Simulation summary

According to DFT-PBEsol, Ba2Pd3 (space group Immm) (on the lattice of Sr2Pd3) (remark: without LO-TO splitting) has a highest-frequency Γ mode without LO–TO splitting of 197 cm^-1.

At the DFT (r2SCAN) level, monoclinic Rh₄As₄Se₃S (space group No. 8) (remark: without LO-TO splitting) shows a highest-frequency Γ mode without LO–TO splitting of 330 cm^-1.